DFT results

formula; space group; case; functional; result; measured
Ba4AgAu2Bi; R-3m; -; PET-OMat-S (machine-learned potential); frequency of the lowest Γ-point optical mode (negative values denote imaginary frequencies) 32.42 cm-1; -
full-Heusler ZrCo2Ga; Fm-3m; -; DFT (PBEsol); net spin moment 0.24 Bohr magnetons per atom; -
TaPd7; C2/m; -; DFT (r2SCAN); "optical reflectance for 589 nm light 64.27 %; real part of the complex refractive index at 589 nm 3.533; real part of the complex refractive index at 193 nm 0.958; imaginary part of the refractive index at 193 nm 1.899"; -
silicon dioxide; Ia-3d; +0.75% biaxial strain in the (111) plane; DFT (PBEsol); "lattice parameter along the a axis 13.61 Å; crystallographic density Dx 1.900 g/cm3; avg. NN distance rNN 1.619 Å; shortest O–X distance (X in the first shell) 1.618 Å; longest O–X distance (X = first-shell neighbor) 1.624 Å; strain component in the direction normal to (111) -0.769 %"; unstrained SiO2 (amorphous, fused quartz glass): density 2.2 g/cm³ (293 K)